- Sc3Cu2Zn in P-3m1: DFT-r2SCAN a-axis lattice constant 4.623 angstrom, length of lattice vector c 11.32 angstrom